Computed values

Crystal  Case  Functional  Remark  Result
WF6 adsorbed on GaN(0001), with three F for every four top Ga atoms  coverage 0.95 per nm², intact  ωB97M-V//r2SCAN+rVV10  not checked against measurements; the slab has an unscreened polarization field; a bond of the surface opens  energy of adsorption, negative when adsorption is favorable -1.31 eV
MFM capacitor at V = 0 (film: Pca21 Hf₀.₅Zr₀.₅O₂ (001), both electrodes: Mo (110))  8 cation monolayers, chemically ordered alloy, epitaxially strained bcc Mo, ideal abrupt monodomain, nonpolar reference cubic fluorite, Pt substituted for the electrode metal in the plane next to the film at the top interface  TASK on r2SCAN+rVV10 geometries  not checked against measurements; an electrode reconstructed  Φ_Bn(P↑) − Φ_Bn(P↓), averaged over both interfaces 0.74 eV
amorphous indium-zinc oxide (2:1 In:Zn)  O atom (of a hydroxyl; neighbours Zn at 1.96 Å (which has 4 O), In at 2.18 Å (6 O); H at 0.979 Å; 0.98 Å from the defect) at interstitial H (charge +1; as a hydroxyl; nearest metals Zn at 2.4 Å, Zn at 2.5 Å, In at 2.6 Å, Zn at 2.6 Å and Zn at 3.0 Å), convolved with a 1 eV broadening function, energies calibrated on the observed peak of ZnO  r2SCAN with a full core hole  such values missed their lab check; a learned potential made the glass  oxygen K-edge photoabsorption onset (defined by σ reaching 0.25 Mb) 533.28 eV; absorption-weighted mean photon energy ⟨E⟩ at the O K edge from 528 to 548 eV 539.11 eV; oxygen K-edge absorption peak energy (1st of 3 peaks) 535.7 eV; energy of the 2nd of 3 peaks in the O K-edge XANES 537.1 eV; O K-edge XAS peak energy E_peak (3rd of 3) 538.8 eV
rearranged form of bare monoclinic HfO2(001), then modified (O replaced by 2 F: 8.5 per nm²)  recoil ejection of HfF5 from the surface, kick along the outward normal to the group HfF5 as a whole with ligands that it shared with its neighbours, which has 1 Hf-O, 1 Hf-F and 5 F-Hf bonds to the surface and whose Hf lies 1.57 Å below the highest atom, 1.06 nm² cell at 0 K  PBEsol on r2SCAN geometries  not checked against measurements  energy cost of removing a neutral HfF₅ group with both fragment and surface held rigid 13.06 eV